DFT results

Q: What does r²SCAN give for a Zn atom (neighbours O at 1.88, 1.89 and 1.95 Å; H at 1.82 Å; nearest metal Ga at 3.09 Å; 1.82 Å from the defect) at interstitial H (charge 0; as H on metal; nearest metals Zn at 1.7 Å, Zn at 1.8 Å, Ga at 3.1 Å, Zn at 3.4 Å and Ga at 3.6 Å) in InGaZnO4 (amorphous, low density, 5.53 g/cm³) (remark: a learned potential made the glass; the structure isn't a minimum in HSE06; this form is never the stable one in HSE06)?
A: The s-like net spin within the atom's PAW radius is -0.010 electrons, the p-projected spin density integrated over the atomic PAW sphere is 0.002 electrons and the spin-up minus spin-down d occupation in the atom's PAW sphere is 0.045 electrons.